compound & symmetry & case & theory & remark & result \\
\hline
initially clean GaN(10$\bar{1}$0) with 2.0 nm⁻² of N replaced, each by 3 F & - & reaction N(surface) + 3/2 F2(g) → 3 F(surface) + 1/2 N2(g), 0.99 nm² cell & RPBE//r2SCAN+rVV10 & not checked against measurements & mean reaction energy (from zero up to this coverage) -10.60 eV \\
Ge(110), H-capped at every top Ge atom, with Cl in place of 8.8 H per nm² & - & 1.36 nm² cell & r2SCAN+rVV10 & - & mean Bader charge before the modification (surface Ge bonded to 1 Cl of the added atoms) 0.31 e; mean Bader charge after the modification (surface Ge bonded to 1 Cl of the added atoms) 0.51 e; mean length of the intact back bonds to Ge before the modification (surface Ge bonded to 1 Cl of the added atoms) 2.433 Å; mean length of the intact back bonds to Ge after the modification (surface Ge bonded to 1 Cl of the added atoms) 2.415 Å \\
substrate-free ultrathin HfO$_2$ film (polar orthorhombic Pmn21 parent phase, (100) orientation, 8 cation layers) & - & indexed on a 3.4 × 5.1 × 3.8 Å cell, with 2 H2O taken up on each face per 39 Å² cell & one-shot HSE06 on r2SCAN+rVV10 orbitals and geometries & the same calculation in r2SCAN+rVV10 missed its lab check & surface energy (mean of both faces, relative to the crystal and free H2O at 0 K) 0.27 J/m2; energy change from the bare film (per H2O taken up, negative if favorable) -1.877 eV \\
splitting of adsorbed SiBr$_2$N(CH$_3$)$_2$ into adsorbed SiBrN(CH$_3$)$_2$ and one bromine adatom on the silicon-terminated (210) face of HfSi (axis lengths b < c < a) & - & - & optB88-vdW//rev-vdW-DF2 & not checked against measurements; a bond is so stretched that an adsorbate may be little more than its pieces & reaction energy (each species adsorbed separately) -0.77 eV \\
alpha-alumina & R$\bar{3}$c & $\mathrm{Zr_{Al}}$-$\mathrm{Zr_{Al}}$ pair, charge -1, spin 1/2, about Ci symmetry, nucleus: Al with 6 O at 1.74 to 2.05 Å, 3.33 Å from the atom with the most spin, mean of 2 alike & DD-PBE0 on HSE06 geometries & the isotropic part lacks core polarization & isotropic ²⁷Al hyperfine coupling a 17.2 MHz; axial ²⁷Al hyperfine coupling b (A∥ = a + 2b) 1.08 MHz \\
OH-terminated bixbyite In$_2$O$_3$(111) with a bridging OH density of 3.4 nm⁻² & - & surface In atom (bonded to 5 O; 1.5 Å below the adsorbate-free surface's top heavy atom) beside the adsorbed product of the step O-H* + MgCp2 → O-Mg(C5H5)* + CpH, coverage 0.56 per nm² & r2SCAN on r2SCAN+rVV10 geometries & the product may have lower forms & Bader charge of In (ground state) 1.88 e; Bader charge of In (with the core hole, counting its charge) 2.27 e \\
BPSG with an atomic ratio B:P:Si = 3:2:14 (modeled as Si$_{28}$B$_6$P$_4$O$_{75}$) & - & reaction Si-O + H2S → Si-SH + H-O of one molecule with one Si-O bond, at one 1.66 Å bond picked for a low transition state, with the attacked Si bonded to 4 O, and the leaving O to 1 P and 1 Si at an angle of 123° to the bond, with the molecule beside it, before it reacts & r2SCAN+rVV10 & the glass is a bond-switching model; other bonds change too & Bader charge of the attacked Si 3.27 e; Bader charge of the leaving O -1.60 e; Bader charge of the molecule's S -0.02 e; Bader charge of the transferred H -0.05 e \\
cassiterite (tin dioxide) & - & $\mathrm{Co_{Sn}}$ defect, charge +1, spin 1, about C2v symmetry & r2SCAN on HSE06 geometries & the ground state is unsure & net spin on all the Co atoms 0.78 electrons; net spin on all the O atoms 1.25 electrons; net spin on all the Sn atoms -0.03 electrons \\
InGaZnO$_4$ in the amorphous phase & - & Zn atom (neighbours O at 1.96, 2.03, 2.05 and 2.25 Å; H at 1.77 Å; nearest metal In at 2.95 Å; 1.77 Å from the defect) at an O vacancy holding one H (charge -1; as H on metal; the missing O was bonded to 2 In, 1 Ga and 1 Zn; nearest metals In at 1.8 Å, Zn at 1.9 Å, Ga at 2.3 Å, In at 2.6 Å and Zn at 3.0 Å) & r2SCAN meta-GGA & not checked against measurements; a learned potential made the glass; it may ionize in a larger cell; metals trap two of the electrons, and in HSE06 such forms are almost never as stable as charge +1; without the cell's charged background, about 0.2 eV higher per unit of positive charge; with the core hole its sign may differ & initial-state Zn 1s binding-energy shift (relative to its element's mean in the defect-free film) -0.15 eV; initial-state Zn 1s binding-energy shift (relative to the same atom without the defect) -0.07 eV \\
amorphous SiO$_2$ surface bearing 4.1 OH per square nanometer & - & etch step (*O)SiF3 + HCl(g) + NH3(g) → *OH + NH3(g) + SiClF3(g) (HCl breaking the last Si-O back bond, with NH3 as the proton's relay; once the site has reacted with 2 HF), at the Si that starts bonded to F at 1.56, F at 1.57, F at 1.57 and O at 1.60 Å, whose 1.60 Å bond breaks, 1.45 nm² cell & rev-vdW-DF2//r2SCAN+rVV10 & r2SCAN+rVV10 missed its lab check on barriers; a barrierless path may exist; a higher saddle may lie on the way; a proton is already shared or passed in the adsorbed state; one patch of a glass that a learned potential made; one site of one small amorphous model; the saddle covers only a later part of the step; the surface is metastable, as it has a lower form & activation barrier (from the adsorbed state) 1.21 eV; overall barrier (largest rise from any state to a later one, desorption included) 1.94 eV \\
Al$_7$BN$_8$ & Cm & $\mathrm{Re_{Al}}$ defect, an ordered alloy, on the 4b site with 4 N neighbours at a mean 1.90 Å & r2SCAN with HSE06 band edges & spin-orbit coupling matters here, and is left out; less sure for a partly filled d or f shell; the host's gap may be too narrow & transition level above valence band (-1/-2) 4.39 eV; transition level below conduction band (-1/-2) 0.70 eV \\
Mo & Im-3m & ordered alloy with Ga on 1 of 16 Mo sites, neutral Mo15Ga cell of symmetry Pm-3m, in tension along [100], other stresses relaxed & RPBE & not checked against measurements; earlier instabilities weren't tested & ideal tensile strength (first peak of the true stress) 22.3 GPa; engineering tensile strain at the peak stress 12.5 %; change in the ideal tensile strength from the pure host's -18.6 % \\